free pair of neutral sulfur and selenium atoms, lowest state found, impact parameter b = 0, vs. E_cm; scalar-relativistic ωB97M-V (remark: not checked against measurements); r_min(E = 1000 eV): 0.514 Å; r_min(E = 3000 eV): 0.3392 Å
an isolated pair of neutral Cl and Au atoms, lowest electronic state found, head-on collision, by centre-of-mass energy; scalar-relativistic LDA (remark: not checked against measurements); r_min(E = 1 eV): 1.684 Å; r_min(E = 3 eV): 1.627 Å; r_min(E = 10 eV): 1.496 Å; r_min(E = 30 eV): 1.310 Å; r_min(E = 100 eV): 1.063 Å; r_min(E = 300 eV): 0.840 Å
an isolated pair of neutral He and F atoms, lowest electronic state found, head-on collision, by centre-of-mass energy; scalar-relativistic PBE0 (remark: not checked against measurements); r_min(E = 1000 eV): 0.1308 Å; r_min(E = 3000 eV): 0.0605 Å
free pair of neutral scandium and zirconium atoms, lowest state found, impact parameter b = 0, vs. E_cm; scalar-relativistic PBE0 (remark: not checked against measurements); r_min(E = 1000 eV): 0.569 Å; r_min(E = 3000 eV): 0.3899 Å